When Si-alloyed SrTiO3 perovskite with 1 Si on the Ti sublattice per 8 formula units (stress-free, space group R-3) is calculated with r²SCAN+rVV10 (remark: not checked against measurements), the average distance from Sr to its bonded neighbors is 2.727 Å, the min. Sr bond length is 2.655 Å, the ECoN(Sr) is 11.8, the greatest distance of any Sr atom from its ideal site is 0.04 Å, the average distance from Ti to its bonded neighbors is 1.946 Å and the min. Ti bond length is 1.926 Å.